Computed values

* the aqueous conversion of [WO3(C6H5O3)(OH)]²⁻ (distorted octahedral, singlet, ligand bound by 1 carbonyl O and 1 phenolic O) to [WO2(C6H5O3)(OH)3]²⁻ (octahedral, singlet, ligand bound by 1 phenolic O), balanced by liquid water; ligand, in any protonation state: maltolate: ωB97M-V/SMD//B3LYP-D4 with no outer waters (remark: not checked against measurements) standard free energy change ΔG° at 25 °C 22.3 kJ mol⁻¹
* amorphous indium zinc oxide with an atomic In:Zn ratio of 1:2, Zn atom (bonded to 4 O; to 5 O without the defect; 3.80 Å from the defect) at interstitial H (charge -1; as a hydroxyl; nearest metals Zn at 2.4 Å, Zn at 2.4 Å, In at 2.6 Å, In at 2.7 Å and Zn at 2.7 Å): HSE06 on r²SCAN geometries (remark: such values missed their lab check; a learned potential made the glass; it may ionize in a larger cell; metals trap two of the electrons, and in HSE06 such forms are almost never as stable as charge +1; includes a lasting rearrangement of the glass) ⁶⁷Zn quadrupole coupling constant (C_Q) 24.1 MHz
* fluorite CoSi2 Σ3 (112)[1-10] symmetric tilt grain boundary with Ti replacing Si, solute coverage 2.89 atoms/nm²: PBEsol + Landauer transport (remark: the same calculation in r2SCAN missed its lab check on pure metals' clean boundaries; may not be converged) ΔγGB (specific resistance change from the clean GB) 0 fΩ m², Sharvin-corrected specific resistance 1.60 fΩ m², mean electron reflection probability 56.7 %, G/A (Landauer) 0.3539 ×10¹⁵ S/m²
* free-standing (001) slab of antipolar orthorhombic (Pbca) HfO2 with 6 cation layers, indices referred to a 10.0 × 5.2 × 5.0 Å cell, clean surfaces, 2 Y substituting for Hf and 1 O vacancy per 52 Å² surface cell, dopants in the top cation layer: PBEsol on r²SCAN+rVV10 geometries (remark: the same calculation in r2SCAN+rVV10 missed its lab check; includes a rearrangement of a face with the dopants in the middle) segregation energy of Y dopants from mid-film sites (negative if energetically favourable) -0.571 eV per Y
* reaction Cu(hfac)(cod)(g) + 3 Al(CH3CH(CH2)CH3)3(g) → CuAl2(s) + Al(CH3CH(CH2)CH3)2(hfac)(g) + cod(g) + 7/2 CH3CH(CH3)CH3(g) + 7/2 CH3C(CH2)CH3(g), cod: 1,5-cyclooctadiene, hfac: hexafluoroacetylacetonate: ωB97M-V with measured sublimation enthalpies and rev-vdW-DF2's formation energy of the solid (remark: this method missed its lab check) ΔrH(298 K) -2.12 eV
* rhenium diffusion along the CSL heterointerface of Mo(110) and Ti-terminated TiN(111), coincidence-site match of 14:13 surface cells, θ = 0.8°, TiN strain 0.2%, -2.7%: RPBE (remark: the same calculation in r2SCAN missed its lab check; an idealized interface; may depend on the cell's width) Em^[-111] (Re interstitial/interstitialcy) 0.65 eV, Em^[1-12] (Re interstitial/interstitialcy) 0.65 eV
* the W adatom on Si-terminated C11b WSi2(001), ideal cut, lowest-energy termination: PBEsol (remark: not checked against measurements; its lowest form is W on Si's site plus Si adatom; this ideal face wouldn't be stable in equilibrium; may not be converged with the cell's size) effective energy of formation at 300 °C with respect to the bulk stoichiometric crystal 1.40 eV
* amorphous gallium zinc oxide with an atomic Ga:Zn ratio of 2:1, O atom (neighbours Ga at 1.86 Å (which has 4 O), Zn at 2.01 Å (4 O), Zn at 2.06 Å (4 O), Zn at 2.15 Å (4 O); 2.42 Å from the defect) at an O vacancy (charge +2; the missing O was bonded to 2 Ga and 1 Zn; nearest metals Zn at 1.9 Å, Ga at 2.5 Å, Ga at 2.8 Å, Ga at 2.8 Å and Ga at 3.2 Å), 1 eV broadening applied, energy calibrant: measured ZnO peak: r²SCAN with half a core hole (remark: such values missed their lab check; a learned potential made the glass) E_onset (O K-edge, σ = 0.25 Mb) 532.51 eV, center of mass of the O K-edge XAS spectrum between 528 and 548 eV 538.83 eV, X-ray absorption peak energy Ep (O K edge, 1st of 2 peaks) 534.4 eV, hν at the 2nd of 2 O K-edge absorption maxima 537.0 eV
* amorphous In-Ga-Zn-O (In:Ga:Zn = 10:1:1), O atom (bonded to 3 In and 1 Zn; to 2 In and 1 Zn without the defect; 3.81 Å from the defect) at an O vacancy holding one H (charge +1; as H on metal; the missing O was bonded to 4 In; nearest metals In at 2.0 Å, In at 2.5 Å, In at 2.6 Å, In at 3.4 Å and In at 4.2 Å): r2SCAN (remark: not checked against measurements; a learned potential made the glass; without the cell's charged background, about 0.2 eV higher per unit of positive charge; with the core hole its sign may differ) O 1s XPS binding energy shift (initial-state approximation) referenced to the mean of all O sites in the defect-free film 0.14 eV, initial-state oxygen 1s core-electron binding energy minus that of the same atom without the defect 0.12 eV
* monoclinic ZrO2, O vacancy defect neighboring Zr-site Y, charge 0, spin 1/2, on the O site with 3 Zr at a mean 2.09 Å, about C1 symmetry, nucleus: O with 3 Zr at 2.05 to 2.20 Å, 3.77 Å from the atom with the most spin: HSE06 ¹⁷O HFC principal value Aii (lowest in magnitude) -3.68 MHz, oxygen-17 hyperfine interaction tensor eigenvalue with the middle absolute value -4.20 MHz, ¹⁷O HFC principal value Aii (greatest in magnitude) -8.17 MHz, core spin-polarisation contribution to A_iso(¹⁷O) 0.58 MHz
* Ga on Si's site near the interface of amorphous SiO2 on amorphous InGaZnO4, 1.0 Å into the amorphous SiO2 from interface 2, at a site bonded to 4 O: HSE06 (remark: one site in one model; this method missed its lab check) isotropic 17O hyperfine splitting constant of the atom bearing the most spin density, in the 0 charge state -64.4 MHz
* gas-phase reaction Mo(CH3O)2F4 + CH3OH → Mo(CH3O)3F3 + HF: r²SCAN-D4//ωB97X-D3(BJ) (remark: the same calculation in ωB97M-V missed its lab check on activation energies) Δ‡H at 298 K (singlet PES, referenced to separated reactants) 28.9 kJ mol⁻¹
* interstitial H near the interface of pseudomorphic Ge on Si(001), 4.1 Å into the Si from interface 1, bonded to 2 Si at charge +1, bonded to 1 Si at charge -1: HSE06 (remark: one site in one model; one charge is only metastable; its depth differs with its charge; this method missed its lab check; includes rebonding) total mass-weighted displacement, +1/-1 5.2 amu^½ Å
* amorphous sp²-BN, reaction B-N + HBr → B-Br + H-N of one molecule with one B-N bond, one site selected for a low-lying product, d(B–N) = 1.48 Å, ∠B–N–B = 102° and 143° involving this bond, attacked B with 3 N neighbors, leaving N with 3 B: r²SCAN+rVV10 (remark: this method missed its lab check on reaction energies; the glass is a bond-switching model; other bonds change too; the molecule splits at another bond first) overall reaction energy from the free gas molecule and guest-free glass to the product (negative if downhill) -2.03 eV
* zinc blende ZnTe, Zn vacancy defect, total magnetic moment 0 μB for q = 0 and 1 μB for q = -1: r2SCAN (remark: the spin is unsure; one vibration describes it poorly; one charge would lose its carrier to a band; such barriers missed their lab check, and real ones can be far lower) Eb,n (classical, CC diagram, q = 0 before capture) 0.07 eV
* hexagonal La2O3, La-site Ge neighboring O-site F, charge +1, spin 1/2, on the O site with 6 La at a mean 2.73 Å, about Cs symmetry, nucleus: Ge with 4 O at 1.88 to 1.93 Å, part of the defect and with the most spin: DD-PBE0 on HSE06 geometries (remark: this charge is never the stable one) ⁷³Ge quadrupolar coupling constant 24.8 MHz, net spin within the atom's Voronoi cell 0.425 electrons